Computed values

Crystal  Case  Theory  Remark  ECN_av(Mg)  Average length of the bonds formed by magnesium [angstrom]  Average q_Bader(Mg) [e]  Separation of the closest Mg–V_O pair [angstrom]  Mean per-bond change in bond vector at large distances from the dopants [angstrom]
a free-standing (-111) film of 6 cation layers cut from monoclinic (P21/c) Hf0.5Zr0.5O2  Hf and Zr in alternate planes, bare, doped with 1 Mg for Hf and 1 O vacancy per 44 Å² cell, dopants in the second cation layer  r²SCAN+rVV10  not checked against measurements; includes a move of the O vacancy to the surface  6.1  2.169  1.72  4.67  0.05